First-principles data

Within hybrid DFT (HSE06), rocksalt YSe is found to have a D(E) averaged from about 0.2 eV below to about 0.2 eV above EF of 0.424 states/eV per atom and an average Fermi velocity of 10.01 10⁵ m/s.
orthorhombic Ag3Sn was studied in DFT-PBEsol, where its D(E) averaged from about 0.2 eV below to about 0.2 eV above EF equals 0.281 states/eV per atom.
Zr5W3 [P4/mmm, No. 123] (same cell size and shape as Ta5W3) was studied in DFT (r2SCAN), where its D(E) averaged from about 0.2 eV below to about 0.2 eV above EF equals 1.312 states/eV per atom.
Within HSE12s+SOC, HfPt2Se5Te [P3m1, No. 156] is found to have a D(E) averaged from about 0.2 eV below to about 0.2 eV above EF of 0.069 states/eV per atom.
HoFe3Cu2 [P6/mmm, No. 191] was studied in BLYP+U, where its D(E) averaged from about 0.2 eV below to about 0.2 eV above EF equals 1.172 states/eV per atom, its near-EF spin polarization equals -53.41 % and its largest atomic spin magnetic moment equals 3.661 Bohr magnetons.
Hf2SnS5Te [P3m1, No. 156] was studied in DFT (r2SCAN) (remark: doubtful: the average over energy may be far from the value at the Fermi level itself, and can even change the other way), where its D(E) averaged from about 0.2 eV below to about 0.2 eV above EF equals 0.127 states/eV per atom.
Within DFT (r2SCAN), AgPtAu6 [I4/mmm, No. 139] is found to have a D(E) averaged from about 0.2 eV below to about 0.2 eV above EF of 0.304 states/eV per atom, a Voigt–Reuss–Hill shear modulus of 25.76 GPa, a polycrystalline Young's modulus (Hill) of 73.30 GPa, an elastic constant C11 of 182.1 GPa, an elastic constant C12 of 139.1 GPa and an elastic constant C13 of 151.9 GPa.
CoPt4 [I4/mmm, No. 139] ((001) biaxial strain, ε = +1.6%) was studied in r2SCAN+SOC, where its D(E) averaged from about 0.2 eV below to about 0.2 eV above EF equals 1.091 states/eV per atom, its largest atomic spin magnetic moment equals 2.165 Bohr magnetons and its maximum absolute site-resolved orbital moment m_orb equals 0.073 Bohr magnetons.
Within r2SCAN+rVV10, InSnSb [P6_3mc, No. 186] is found to have a D(E) averaged from about 0.2 eV below to about 0.2 eV above EF of 0.381 states/eV per atom.
Mn4NiAl5 [P4/mmm, No. 123] (under biaxial strain of +2% in the (100) plane, other dimensions fixed) was studied in DFT-PBEsol, where its D(E) averaged from about 0.2 eV below to about 0.2 eV above EF equals 0.512 states/eV per atom, its near-EF spin polarization equals -33.91 %, its largest atomic spin magnetic moment equals 2.333 Bohr magnetons, its E_strained − E_unstrained equals 9.690 meV atom⁻¹ and its ⟨σ∥⟩ (tension positive) equals 6.030 GPa.
Within DFT (r2SCAN), ordered Zr0.5Ti0.5Pd [P4/mmm, No. 123] is found to have a D(E) averaged from about 0.2 eV below to about 0.2 eV above EF of 0.814 states/eV per atom and an average Fermi velocity of 4.105 10⁵ m/s.
Within mBEEF, V2Cu5Pd [P-4m2, No. 115] is found to have a D(E) averaged from about 0.2 eV below to about 0.2 eV above EF of 0.989 states/eV per atom.
Within DFT (LDA), TaAlN [P4/nmm, No. 129] is found to have a D(E) averaged from about 0.2 eV below to about 0.2 eV above EF of 0.387 states/eV per atom.
Within DFT-PBEsol, Os4FeGa5 [P4/mmm, No. 123] is found to have a D(E) averaged from about 0.2 eV below to about 0.2 eV above EF of 0.840 states/eV per atom, a near-EF spin polarization of -15.95 % and a largest atomic spin magnetic moment of 1.038 Bohr magnetons.
layered perovskite Sr2VO4 (under biaxial strain of +1.5% in the (001) plane, other dimensions fixed) was studied in mBEEF, where its D(E) averaged from about 0.2 eV below to about 0.2 eV above EF equals 0.360 states/eV per atom, its near-EF spin polarization equals 99.97 % and its largest atomic spin magnetic moment equals 1.061 Bohr magnetons.
Within DFT (LDA), Nb5Mo4Co [P4/mmm, No. 123] is found to have a D(E) averaged from about 0.2 eV below to about 0.2 eV above EF of 0.796 states/eV per atom.